Computed values

With r2SCAN, we obtain for a freestanding 0.87-nm-thick (111)-oriented thin film of TiSi₂ (space group Fddd) (a the shortest and c the longest lattice parameter, 14-atomic-layer film, Si-terminated top and bottom by a cut 0.28 Å above the next Si layer, F coverage of 4.4 atoms/nm² as an ordered layer on the top face) a F height above the topmost atom of the film of 1.00 Å and a closest contact distance from adsorbed fluorine to any silicon atom of 1.62 Å.

With r2SCAN, we obtain for a freestanding 0.68-nm-thick (11-20)-oriented thin film of Ru (space group P6₃/mmc) (slab of 5 atomic layers, ordered F adlayer (5 atoms/nm²) on the top surface) (remark: magnetic here, unlike the bulk, perhaps spuriously) a F height above the topmost atom of the film of 1.59 Å and a closest contact distance from adsorbed fluorine to any ruthenium atom of 2.10 Å.